Q: What does r²SCANh give for Mg6Nb5O17(PO4) in Cm?
A: The ΔE_f is -2.92 eV atom⁻¹.

Q: What does r²SCAN+rVV10 give for a KMo2O4F5(100) slab in Pmn21?
A: The semilocal IP is 9.32 eV and the electron affinity χ from a semilocal functional is 5.99 eV.

Task: estimate the r²SCAN+rVV10 result for Mg8ZnSe9 in P3m1.
Answer: ΔE_f -1.36 eV atom⁻¹

Task: estimate the r²SCAN result for Ba4Sc6O13 in Iba2.
Answer: ΔE_f -3.49 eV atom⁻¹

Q: What does r²SCAN give for Ag8InAl6MoF32 in P-1?
A: The shear modulus G is 19 GPa and the modulus of elasticity is 51 GPa.

Task: estimate the r²SCAN+rVV10 result for the (001) facet of omeiite (OsAs2).
Answer: surface energy 2.03 J m-2

Task: estimate the r²SCAN+rVV10 result for CsRbNi12In14 in P-3m1.
Answer: mean atomic volume 20.0 Å³/atom

Task: estimate the HSEsol result for Al2H6B3C3P5O20 in P21.
Answer: calculated min. direct gap 6.72 eV, ρ 2.34 g/cm3 and energy relative to competing phases 21 meV/atom

Q: What does r²SCAN+rVV10 give for RbMoO3 in Pm-3m?
A: The ρ is 6.16 g/cm3, the energy relative to competing phases is 58 meV/atom, the E_coh is 5.27 eV atom⁻¹ and the electronic density of states at the Fermi level N(E_F) is 0.22 per eV per atom.

Q: What does r²SCAN give for the (111) facet of PtO2 (platinum(IV) oxide) in Pa-3?
A: The surface energy is 1.65 J m-2.

Q: What does r²SCAN give for a Nb2GaN(010) slab in Cmcm?
A: The work function Φ is 4.81 eV.

Q: What does r²SCAN+rVV10 give for a CsPb(211) slab in I41/acd (remark: perhaps lowered by a distortion)?
A: The surface energy is 0.32 J m-2.